Mo in place of one Si atom in the top plane of the Si-terminated hexagonal MoSi2(10-11) surface
functional: RPBE on rescaled rev-vdW-DF2 geometries
remark: the same calculation in rev-vdW-DF2 missed its lab check on pure metals
Mo_Si defect formation energy with chemical potentials from solid Mo and solid Si: 1.65 eV
segregation energy relative to the equivalent site 4.5 Å below the surface (negative if this site is favored): -0.58 eV

fluorine replacing one titanium atom 1.3 Å below the silicon-terminated (021) face of C49-TiSi2, axes a < c < b, F relaxes off the site
functional: BEEF-vdW on rescaled rev-vdW-DF2 geometries
remark: the same calculation in rev-vdW-DF2 missed its lab check on pure metals; the real surface would probably be partly covered by its own adatoms; a host atom moved far off its site; metastable, as the impurity lies lower away from the site
F-for-Ti substitutional energy with μ(F) = E(HF, gas) − ½E(H2, gas) and μ(Ti) = E(solid Ti) per atom: 2.33 eV
segregation energy relative to the equivalent site 4.5 Å below the surface (negative if this site is favored): -1.94 eV

Ni in place of one Rh atom 1.2 Å below the Rh(110) surface
functional: rev-vdW-DF2
remark: this method missed its lab check on pure metals
substitutional incorporation energy of Ni from its ferromagnetic elemental solid, with the displaced Rh placed in solid Rh: 0.16 eV
segregation energy relative to the equivalent site 5.2 Å below the surface (negative if this site is favored): 0.01 eV